Simulation summary

r²SCAN ΔSCF on r²SCAN+rVV10 geometries gives a surface Mo atom (bonded to 10 Mo, and to Si of the adsorbate; level with the adsorbate-free surface's top heavy atom; one of 2 alike) beside reacted SiCl4 (split into ClSi (on Mo) and 3 × Cl (on Mo)) on bare (110)-oriented molybdenum surface (coverage 0.89 per nm²) (remark: its lab check passed, but had no case like this; other products may be lower) a Mo 3d5/2 core-level binding energy relative to EF (calibrated against one experimental peak) of 227.54 eV, a Mo 3d5/2 BE shift from the substrate signal of -0.36 eV, an initial-state Mo 3d5/2 chemical shift referenced to the substrate signal of -0.32 eV and a relaxation contribution to the Mo 3d5/2 chemical shift with respect to the substrate peak of -0.04 eV.

r²SCAN+rVV10//rev-vdW-DF2 gives CH3CCH on Ru/Si-terminated RuSi(110) (CsCl prototype) (remark: the same calculation in rev-vdW-DF2 missed its lab check) an E_ads (negative if bound) of -1.89 eV and a formation energy ΔEf with respect to gaseous CH4 and H2 of 3.41 eV.

r²SCAN+rVV10 gives (benzene)(1,3-cyclohexadiene)ruthenium adsorbed on a full inhibitor layer of (dimethylamino)trimethylsilane (bound by SiMe3(NMe2) + H* → SiC3H9* + C2H7N; 2.8 per nm²), less one molecule per cell, on amorphous SiO2 with 4.1×10¹⁴ OH/cm² (1.45 nm² cell) (remark: not checked against measurements; one patch of a glass that a learned potential made; the slab has a lower form) an adsorption energy for molecular (undissociated) adsorption, negative if favorable of -0.71 eV.

r²SCAN on r²SCAN+rVV10 geometries predicts that adsorbed atomic S on chlorine-passivated Si(100)-2×1 surface with a single Cl on every dimer atom (coverage 0.85 per nm²) (remark: a bond of the surface opens) has an adsorbate-induced vacuum level shift relative to the adsorbate-free surface of -0.01 eV.